Computed values

* one V atom on free-standing monolayer 1H-WSe2 with a vacancy of one W and three of its Se neighbours (cut from the upper face): r2SCAN+rVV10 (remark: not checked against measurements; the atom falls into the opening, which then holds it; a hop in from further out wasn't calculated; leaving the opening costs more) barrier to pass through the sheet from where it lands (from above) 0.00 eV, barrier to pass through the sheet from where it lands (from below) 0.00 eV